Calculated properties

| Compound | Space group | Method | Result | expt. |
|---|---|---|---|---|
| TmAgSe2 | Pnma, no. 62 | DFT-r2SCAN | crystal density 7.29 g/cm^3; ΔE vs. competing phases 0 meV/atom | TmAgSe2 (orthorhombic, AgErSe2 type, P212121): density 7.35 g/cm³ (X-ray density) |
| Ta8InBi | I4mm, no. 107 | r2SCAN+rVV10 | crystal density 14.74 g/cm^3; ΔE vs. competing phases 57 meV/atom; atomization energy per atom 7.15 eV/atom; density of states at the Fermi energy 0.88 per eV per atom | - |
| Mg31Zn8GeO40 | P4/m, no. 83 | DFT-r2SCAN | crystal density 4.34 g/cm^3; ΔE vs. competing phases 55 meV/atom; atomization energy per atom 4.89 eV/atom | - |
| Zn2SeS | R3m | DFT-r2SCAN | crystal density 4.75 g/cm^3; ΔE vs. competing phases 13 meV/atom; atomization energy per atom 3.01 eV/atom | - |